Calculated properties

- ZrS2 (P-3m1), 1T polytype, shear on the (0001) plane along [1-100], all other stress components relaxed: r2SCAN+rVV10 (remark: the indices depend on the axes' setting, which may be turned 180° about c from the usual one) gap between the layers (at 0% shear strain) 2.973 Å, gap between the layers (at 1.4% shear strain) 2.975 Å, gap between the layers (at 3.5% shear strain) 2.986 Å, gap between the layers (at 7% shear strain) 3.018 Å, gap between the layers (at 8.8% shear strain) 3.038 Å, gap between the layers (at 10.5% shear strain) 3.057 Å
- an O vacancy near the interface of Al2O3 on Si(001), 6.7 Å into the amorphous Al2O3 from interface 2, the lower (001) face of Si against Al2O3, at a site bonded to 3 Al, Fermi level at the VBM of Si, against O2 molecules: hybrid DFT (HSE06) (remark: one site in one model; a lower structure may be missing; not checked against measurements) E_form(q = +2) 4.63 eV